rev-vdW-DF2//r2SCAN+rVV10 predicts that the etch step *NbO + *F → NbOF(g) (the Nb is an adatom, and takes F from the terrace) on Nb(110) with 0.8 F per nm² on its terrace (1.23 nm² cell) (remark: not checked against measurements; the open-shell product is less sure) has a desorption energy of the gaseous product of 4.89 eV and a desorption energy of the gaseous product (from its lowest adsorbed form found) of 5.32 eV. rev-vdW-DF2//r2SCAN+rVV10 gives the etch step (*O)2Si(OH)2 + HF(g) + HF(g) → (*O)SiF(OH)2 + *OH + HF(g) (HF breaking the Si-O back bond, with a second HF as the proton's relay) on hydroxylated α-quartz SiO2(0001) with 9.7 geminal silanols per nm² (cell area 1.44 nm²) (remark: not checked against measurements; a better way to the gas may need less) a desorption energy of the gaseous product of 0.38 eV. rev-vdW-DF2//r2SCAN+rVV10 gives the reaction Ga(C2H5)2* → GaC2H5* + H* + C2H4(g) (β-hydride elimination; the group's β H atom goes to a surface Si atom that is three or more bonds from its site) at the two atoms of one dimer (Si-Ga(C2H5)2 and Si-H) on Si(001) 2×1 surface without co-adsorbates (surface supercell of 2.36 nm²) (remark: not checked against measurements; the surface rearranged as it relaxed) a desorption energy of the gaseous product of 0.36 eV. RPBE//r2SCAN+rVV10 gives the reaction Si2H6(g) + Cl* → SiH3* + SiH3Cl(g) (exchange with a surface group; the two bonds swap partners) at a surface Ge atom next to Ge on Cl-covered Si(001)-2×1 (2.36 nm² cell) (remark: not checked against measurements; includes a rearrangement after desorption) a desorption energy of the gaseous product of -1.18 eV. r2SCAN+rVV10 predicts that the etch step *TiF + *O + HF(g) + HF(g) → *TiF-F + *O-H + HF(g) (HF splitting its H-F bond over TiF and O, with a second HF as the proton's relay) on fluorine-terminated (110) face of rutile TiO2 with 5.2 bridging and 5.2 singly coordinated F per nm² (cell area 1.15 nm²) (remark: not checked against measurements; a better way to the gas may need less; sensitive to the slab's thickness; the surface is metastable, as it has a lower form) has a desorption energy of the gaseous product of 0.42 eV. HSE06-D3(BJ)//r2SCAN+rVV10 gives the etch step *OH + *OH → *O + H2O(g) (H2O forming from OH and a neighbouring OH; once the site has reacted with 2 HBr) on bare a-HfO2 (cell area 1.19 nm²) (remark: not checked against measurements; one patch of a glass that a learned potential made) a desorption energy of the gaseous product of 1.12 eV. r2SCAN+rVV10 gives the etch step *RuO3 + *Cl → RuO3Cl(g) (the Ru is an adatom, and takes Cl from the terrace) on Ru(0001) at a terrace loading of 6.0 Cl/nm² (cell area 1.01 nm²) (remark: not checked against measurements; the open-shell product is less sure; the product is barely a minimum) a desorption energy of the gaseous product of 4.52 eV. HSE06-D3(BJ)//r2SCAN+rVV10 gives the reaction O-H* + HfCp(NMe2)3 → O-Hf(C5H5)(NMe2)2* + HNMe2 (HfCp(NMe2)3 = (cyclopentadienyl)tris(dimethylamido)hafnium) on amorphous MoO3 with 4.1 OH/nm² (model of the native oxide on Mo) (supercell area of 1.46 nm²) (remark: not checked against measurements; one patch of a glass that a learned potential made) a desorption energy of the gaseous product of 0.69 eV. HSE06-D3(BJ)//r2SCAN+rVV10 predicts that the reaction P(SiH3)3(g) + Cl* → P(SiH3)2* + SiH3Cl(g) (exchange with a surface group; the two bonds swap partners) at a surface Ge atom on Cl-covered Ge(110) (1.36 nm² cell) (remark: not checked against measurements; includes a rearrangement after desorption; includes the strain of a crowded layer) has a desorption energy of the gaseous product of -1.74 eV. r2SCAN+rVV10 predicts that the etch step *MoF3 + *F → MoF4(g) (the Mo is an adatom, and takes F from the terrace) on Mo(110) at a terrace loading of 3.6 F/nm² (cell area 1.12 nm²) (remark: not checked against measurements; a structure isn't fully relaxed; the open-shell product is less sure) has a desorption energy of the gaseous product of 4.21 eV and a desorption energy of the gaseous product (from its lowest adsorbed form found) of 4.72 eV. r2SCAN+rVV10 predicts that the reaction O-H* + Hf(NMe2)4 → O-Hf(NMe2)3* + HNMe2 (first ligand exchange) on 4H-SiC(0001), with one OH on each top Si atom (surface supercell of 0.98 nm²) (remark: not checked against measurements; includes a rearrangement after desorption; on the hexagonally stacked one of this polytype's two terraces; other bonds change too) has a desorption energy of the gaseous product of -0.46 eV. r2SCAN+rVV10 gives the etch step *NH2 + *NH → *N + NH3(g) (NH3 forming from NH2 and a neighbouring NH; once the site has reacted with 3 HF) on bare (10-10) facet of AlN (cell area 0.93 nm²) (remark: not checked against measurements; a better way to the gas may need less) a desorption energy of the gaseous product of 2.13 eV. r2SCAN+rVV10 predicts that the reaction NH3(g) + CH3* → NH2* + CH4(g) (exchange with a surface group; the molecule's H atom bonds to the surface group's C atom, and the rest of the molecule stays on the surface) at a surface Ga atom on otherwise H-covered Al0.25Ga0.75N(0001) (H on three top atoms in four, a neighbouring Ga bears H, 1.04 nm² cell) (remark: not checked against measurements; includes a rearrangement after desorption; one random arrangement of the alloy) has a desorption energy of the gaseous product of -0.08 eV. HSE06-D3(BJ)//r2SCAN+rVV10 predicts that the etch step *Sr + *OH + HCl(g) → *Sr-Cl + H2O(g) (HCl turning OH into H2O, with its Cl going to Sr) on hydroxylated tetragonal SrTiO3(001), SrO-ended, with 3.3 OH that bridge two Sr and 3.3 lattice OH per nm² (1.21 nm² cell) (remark: not checked against measurements; a better way to the gas may need less; the surface is metastable, as it has a lower form) has a desorption energy of the gaseous product of 1.21 eV. ωB97M-V//r2SCAN+rVV10 predicts that the reaction O-H* + Zr(NMe2)4 → O-Zr(NMe2)3* + HNMe2 (first ligand exchange) on hydroxylated α-Al2O3(0001), with 15.3 bridging OH per nm² (1.37 nm² cell) (remark: not checked against measurements; includes a rearrangement after desorption) has a desorption energy of the gaseous product of -0.06 eV. r2SCAN+rVV10 predicts that the etch step *Zr + *OH + HCl(g) → *Zr-Cl + H2O(g) (HCl turning OH into H2O) on hydroxylated monoclinic ZrO2(001), with 7.5 bridging OH per nm² (in-plane cell area of 1.07 nm²) (remark: not checked against measurements; a better way to the gas may need less) has a desorption energy of the gaseous product of 1.20 eV.